DFT results

Compound  Space group  System  Theory  Result  expt.
Ba6CoSc2Ta3O18  P-6m2  -  HSE  calculated direct gap Eg^dir 3.47 eV; calculated band gap with SOC 3.37 eV  -
VS2  I-4m2  -  r²SCAN  crystallographic density Dx 3.49 g/cm3; energy relative to the most stable decomposition products 63 meV atom⁻¹; cohesion energy 4.51 eV atom⁻¹; total density of states (TDOS) at EF 0.37 per eV per atom  -
KNi2Ir3S8  C2/m  -  LDA  formation energy per atom -0.54 eV atom⁻¹  -
mercuric hexafluorosilicate  R-3  -  r²SCAN  r2SCAN electronic dielectric constant 2.38  -
ThZr6Ni7In3PbBi3  R3  -  r²SCAN  bulk modulus B 117 GPa  -
lithium nickel oxide  C2/m  -  r2SCAN+U  crystallographic density Dx 4.85 g/cm3; energy relative to the most stable decomposition products 7 meV atom⁻¹  LiNiO2 (layered, R-3m): density = 4.8 g/cm³ (theoretical (crystallographic) density)
Li2Zr2N3  R-3m  -  r²SCAN  ρ(300 K) 167.9 μΩ-cm  -
CaSn4  Cmcm  -  r²SCAN  formation energy per atom -0.25 eV atom⁻¹  -
AgGa2Si2As5  C2  -  Slack's formula on r2SCAN's elastic constants  κ_lat at 300 K from Slack's equation 6.8 W/mK  -
Ti2VO4  Fdd2  -  r2SCAN+U  average volume per atom 10.6 Å³/atom  -
LaMg2TaN4  P3121  -  r²SCAN  net magnetic moment μ 0.00 μB/atom  -
B-V2O5  C2/c  -  r2SCANh  net magnetic moment μ 0.00 μB/atom  -
Li2Pd2H5  P4/mmm  spin-orbit: if heavy  r²SCAN  logarithmic moment ω_log of the Eliashberg spectral function at the r2SCAN level, after any spin-orbit correction 47.0 meV; intrinsic London penetration depth from r²SCAN, with any correction for spin-orbit coupling 37 nm; clean-limit coherence length (r2SCAN, with any SOC correction) 240 nm; relative width of the superconducting gap distribution on the Fermi surface in r2SCAN, with any spin-orbit coupling correction 46 %; λ⟨ω²⟩ (r2SCAN, with any SOC correction) 3847 meV²  -
lithium disilicate  Aem2  (0 1 0) face  r²SCAN  surface energy 0.45 J/m^2  -
Ag2HgCl4  Cmmm  -  r2SCAN+rVV10  bulk modulus B 36 GPa  -
HfNb11In2Sb2  Fmm2  -  linear response in r2SCAN  e-ph coupling parameter λ from the r²SCAN meta-GGA 1.81  -